Calculated properties

* oxygen vacancy with incorporated nitrogen near the interface of amorphous SiO2 on amorphous InGaZnO4, model 2, 3.2 Å into the amorphous InGaZnO4 from interface 1: HSE06 (remark: one site in one model; this method missed its lab check) 14N isotropic hyperfine interaction at the main spin-bearing atom, charge state 0 34.3 MHz
* an O vacancy with added N near the interface of amorphous Al2O3 on amorphous InGaZnO4, 1.4 Å into the amorphous Al2O3 from interface 2: HSE06 (remark: one site in one model; this method missed its lab check) 14N isotropic hyperfine interaction at the main spin-bearing atom, charge state 0 19.4 MHz
* O vacancy with added N near the amorphous Al2O3/amorphous InGaZn4O7 interface, 0.2 Å into the amorphous InGaZn4O7 from interface 2: HSE06 (remark: one site in one model; this method missed its lab check) 14N isotropic hyperfine interaction at the main spin-bearing atom, charge state +3 20.8 MHz
* O vacancy–N complex near the amorphous Al2O3/bixbyite In2O3(001) interface, 1.2 Å into the amorphous Al2O3 from interface 1: HSE06 (remark: one site in one model; this method missed its lab check) 14N isotropic hyperfine interaction at the main spin-bearing atom, charge state +2 35.3 MHz